D019 Ni3Sn, +1.6% biaxial strain in the (0001) plane by LDA+SOC => electronic DOS in a window of about ±0.2 eV centered on the Fermi energy 0.633 states/eV per atom
BaPdAgZn (R3m) by HISS+SOC => electronic DOS in a window of about ±0.2 eV centered on the Fermi energy 0.383 states/eV per atom, average band velocity magnitude at E_F 6.214 10⁵ m/s
Ti3WIr2 (P4/mmm, No. 123) by DFT (PBEsol) => electronic DOS in a window of about ±0.2 eV centered on the Fermi energy 0.701 states/eV per atom, direction-averaged Drude plasma frequency 3.915 eV, in-plane Drude plasma frequency 4.254 eV, intraband plasma energy for polarisation parallel to the c axis 3.128 eV, direction-averaged resistivity scaling figure of merit (ρ_0λ) 12.95 10⁻¹⁶ Ω m², product of resistivity and electron mean free path in the ab plane 10.65 10⁻¹⁶ Ω m²
MgScCuP2 (P3m1, No. 156) by AM05 => electronic DOS in a window of about ±0.2 eV centered on the Fermi energy 0.094 states/eV per atom